Simulation summary

(001)-oriented Co2GdSi2 surface [I4/mmm], outermost layer half a plane of Gd, subsurface Si
functional: r²SCAN
work function: 2.69 eV

(100)-oriented IrVTi2 surface [Ama2], outermost layer half a plane of Ti, subsurface TiVIr
functional: r²SCAN
work function: 3.79 eV

Pd2TiIn [Fm-3m], (111) surface, ending in half a plane of Pd over In
functional: r²SCAN
work function: 4.02 eV

(001)-oriented Cu2GeSe3 surface [Cc], outermost layer 2 Cu, subsurface Ge
functional: r²SCAN
work function: 4.67 eV

(101)-oriented TiMgSc2 surface [P4/mmm], outermost layer half a plane of Ti, subsurface Sc
functional: r²SCAN
work function: 3.45 eV

(101)-oriented Pd4Hf3P3 surface [Pnma], outermost layer Pd (out of PdP), subsurface Hf, Pd, P (out of PdP) and PdP
functional: r²SCAN
work function: 3.99 eV

(100)-oriented Pt5P2 surface [C2/c], outermost layer P, subsurface Pt
functional: r²SCAN
work function: 5.08 eV

(101)-oriented PdSr2 surface [Pnma], outermost layer Pd, subsurface Sr
functional: r²SCAN
work function: 2.46 eV

(001)-oriented Sc2SbTe surface [P4/mmm], outermost layer ScTe, subsurface ScSb
functional: r2SCAN+rVV10
work function: 3.24 eV

UAsP [P4/nmm], (001) surface, ending in half a plane of As over U
functional: r²SCAN
work function: 4.49 eV

(010)-oriented Cr6ScGe6 surface [Amm2], outermost layer ScCr2Ge2, subsurface 2 Ge
functional: r²SCAN
work function: 4.10 eV

(001)-oriented IrTiP surface [Pnma], outermost layer Ti, subsurface P
functional: r²SCAN
work function: 4.17 eV